Computed values

The (100) surface of Ta3Mo [Pmma] (11.5 Å film) was studied in vdW-DF-cx (remark: doubtful: it includes the strain energy of another functional's geometry), where its surface energy γ equals 3.06 J m⁻².
A neutral Ge-on-Si antisite defect (Ge(Si)) (site 1 of 4) in trigonal Sn5Ge3Si4 [P3m1] (supercell size: 36 atoms, reference: pure elements) was studied in LAK (remark: doubtful: it includes the strain energy of another functional's geometry), where its defect formation energy equals -0.10 eV.
Within PET-MAD-S 1.6 (machine-learned potential), Mg6Pd2AlGa [Pmm2] is found to have an average volume per atom of 19.0 Å³ per atom.
Within MS-B86bl, RhCoNiAl3 [P3m1] is found to have a density of states within about 0.4 eV of the Fermi energy of 0.323 states/eV per atom, a spin polarisation near the Fermi level of 29.33 % and a largest on-site spin moment of 1.009 μ_B.
Pb substituting for W (12-fold site) in W [Pm-3n] (1 in 32) was studied in DFT (r2SCAN), where its a-axis lattice constant equals 5.071 Å, its average of the 12 shortest interatomic distances from the doping site equals 2.902 Å and its relative variation of the volume per atom equals 1.007 %.
Within r2SCAN+D3(BJ), a neutral Al self-interstitial (Al(i)) in monoclinic In3AlPAs3 [Pm] (calculated in a cell of 32 atoms) is found to have a calculated maximum gap around the Fermi energy of 0.647 eV and a calculated occupied-unoccupied gap of 0.000 eV.
Within DFT (r2SCAN), the (110) surface of MgSc2In [Pmmm] (10.3 Å film) is found to have a work function Φ of 3.89 eV.
Neutral H at an interstitial site (H(i)) in tetragonal Sc2AgGa2 [P4/mbm] (supercell size: 30 atoms, reference: pure elements) was studied in PET-OMAD-S (machine-learned potential), where its defect formation energy equals -0.56 eV.